{"formula": "monoclinic Si4N4SeO", "sg": "Cm, no. 8", "case": "neutral point defect V_N (site 2 of 2), 30-atom supercell", "xc": "PBEsol", "net μ_spin per cell [μ_B]": 0.999, "maximum site-projected spin moment [μ_B]": 0.150}
{"formula": "γ-lithium aluminate", "case": "neutral point defect V_Al, supercell size: 32 atoms, reference: pure elements", "xc": "MACE-MPA-0 (machine-learned potential)", "E_f [eV]": 12.96}
{"formula": "tetragonal MgMnTe2", "sg": "P-4m2, no. 115", "case": "point defect In_Mg, substituted fraction x = 1/8", "xc": "RPBE", "remark": "doubtful", "net μ_spin per cell [μ_B]": 0.486, "maximum site-projected spin moment [μ_B]": 4.554}
{"formula": "(11-20)-oriented hexagonal NaNbO2 surface", "sg": "P63/mmc, no. 194", "case": "4.5 Å thick film", "xc": "revPBE", "E_vac − E_CBM [eV]": 1.97}
{"formula": "Si4GeC3", "sg": "P-43m", "xc": "PBEsol", "density ρ [g/cm3]": 3.640, "mean NN distance [Å]": 1.991, "lattice constant a [Å]": 4.654, "average nearest-neighbor distance around C (CN = 4) [Å]": 1.961, "average nearest-neighbor distance around Ge (CN = 4) [Å]": 2.203}
{"formula": "(110)-oriented tetragonal YPtZn surface", "sg": "I4mm, no. 107", "case": "5.0 Å thick film", "xc": "PBEsol", "electron work function [eV]": 3.27}
{"formula": "monoclinic MoSSe", "sg": "Pm, no. 6", "xc": "PBE+D3(BJ)", "lattice constant a [Å]": 5.558, "b [Å]": 3.211, "c-axis lattice parameter [Å]": 12.41, "density ρ [g/cm3]": 6.205, "mean NN distance [Å]": 2.441, "β (conventional cell) [°]": 90.00}
{"formula": "monoclinic ordered GaP0.4As0.6", "sg": "Cm, no. 8", "xc": "PBEsol", "B0 [GPa]": 75}
{"formula": "ZrAsBr", "sg": "P3m1", "case": "sheet, 1 layer", "xc": "r2SCAN", "remark": "doubtful", "hole eff. mass (directional harmonic avg.) [m0]": 0.854}
{"formula": "orthorhombic Pt2AgZn", "sg": "Pmmm, no. 47", "case": "neutral point defect V_Zn, 32-atom supercell at +1% (100) epitaxial strain ({100} in tetragonal indexing), pure-element chemical potentials", "xc": "PET-MAD-S 1.6 (machine-learned potential)", "E_f [eV]": 2.56}
{"formula": "Na5AuO2S", "sg": "P4/mmm", "case": "Ag substituting for Au, 1 in 4", "xc": "PBE", "lattice constant a [Å]": 4.583, "c-axis lattice parameter [Å]": 8.612, "mean distance between the dopant and its 2 nearest neighbours [Å]": 2.029, "lattice volume change on a per-atom basis [%]": -0.058}
{"formula": "orthorhombic W2MoSi6", "sg": "Fmmm, no. 69", "xc": "r2SCAN", "D(E) averaged from about 0.2 eV below to about 0.2 eV above EF [states/eV per atom]": 0.067}
{"formula": "rhombohedral BiSbTe3", "sg": "R3m, no. 160", "case": "sheet, 1 layer thick", "xc": "LDA", "electron band mass [m0]": 0.09}
{"formula": "orthorhombic ordered AlP0.8As0.2", "sg": "Imm2, no. 44", "xc": "PBEsol", "remark": "doubtful", "electron band mass [m0]": 0.31}
{"formula": "TaWMoP3", "sg": "P3m1", "xc": "PET-OMat-S (machine-learned potential)", "G_VRH [GPa]": 136.9, "Young's modulus (Voigt–Reuss–Hill average) [GPa]": 338.1, "elastic modulus C11 [GPa]": 324.4, "elastic modulus C12 [GPa]": 117.5, "elastic modulus C13 [GPa]": 145.6, "elastic modulus C33 [GPa]": 489.6}
{"formula": "(11-20)-oriented trigonal ordered In0.25Ga0.75P surface", "sg": "P3m1, no. 156", "case": "5.9 Å thick film", "xc": "PBE", "E_vac − E_VBM [eV]": 5.59}